First-principles data

- LiPuSbS4 (space group Imma, No. 74): r2SCAN+rVV10 magnitude of the spin contribution to the plutonium magnetic moment in the presence of SOC 3.82 μB
- HfTi2Pt9 (space group P4/mmm, No. 123): DFT-r2SCAN ΔHf -0.99 eV per atom
- CaPdZn2Ge (space group Imm2, No. 44): DFT-r2SCAN V/N 18.6 Å^3/atom
- ZrSiSb2 (space group Pm, No. 6), Mössbauer signal from 121Sb nuclei: DFT-r2SCAN average Mössbauer isomer shift (IS) referenced to InSb -0.06 mm/s
- MgRhSb (space group F-43m, No. 216): DFT-r2SCAN optical reflectivity R at 450 nm 57 %, optical reflectivity R at 550 nm 48 %, optical reflectivity R at 633 nm 44 %, optical reflectivity R at 650 nm 46 %
- HgPtO2 (space group R-3m, No. 166): DFT-r2SCAN optical reflectivity R at 450 nm 23 %, optical reflectivity R at 550 nm 31 %, optical reflectivity R at 633 nm 38 %, optical reflectivity R at 650 nm 40 %
- Hf5In4Al (space group P4/mmm): DFT-r2SCAN mean imaginary part of the interband dielectric function from 800 to 2500 nm 23
- Sr2ScPt4Sn3 (space group P-4m2, No. 115): DFT-r2SCAN principal EFG component Vzz at the Sr site 2.00 ×10²¹ V/m², Sr quadrupolar asymmetry parameter ηQ 0.10, modulus of the strontium nuclear quadrupole coupling e²Qq/h 14.8 MHz, max. NQR freq. (Sr) 2.46 MHz, principal EFG component Vzz at the Sc site 2.95 ×10²¹ V/m², Sc quadrupolar asymmetry parameter ηQ 0.00